Simulation summary

| Compound | Space group | System | Functional | Cell volume per atom [Å3/atom] |
|---|---|---|---|---|
| KRhF6 | R-3 | at 15 GPa | DFT-HSE06 | 11.1 |
| ZrPt2S3Se3 | P3m1, trigonal | under 2 GPa pressure | HSE06+D3(BJ) | 18.9 |